RPBE on rescaled r2SCAN geometries gives (100) cleavage through a layer of substitutional Ag on Mo sites in cubic Mo in Im-3m (Γ_Ag = 2.52 nm⁻² (1 per 4 primitive 2D cells), cell charge q = 0, cleaved between atomic planes spaced by 1.58 Å) (remark: not checked against measurements; may be of another magnetic state) a change in the rigid work of separation per Ag atom (from the pure crystal's) of -2.77 eV, a peak traction (in rigid separation, estimated at r2SCAN's peak opening) of 31.5 GPa and a relative change in the peak traction (from the pure crystal's, estimated at r2SCAN's peak opening) of -15.1 %.